Simulation summary

Task: estimate the r2SCAN+rVV10 result for AlCrSe3 [P21/m].
Answer: electron mass (at 3° from the normal to the bc plane) 2.4 m_e, electron mass (along b) 2.5 m_e and electron mass (at 3° from c) 22 m_e

Q: What does DFT (r2SCAN) give for ZnCu4Pt5 [P4/mmm]?
A: The colour CIELAB (L*) is 81, the colour CIELAB (a*) is 4, the colour CIELAB (b*) is 3 and the colour CIELAB (C*) is 5.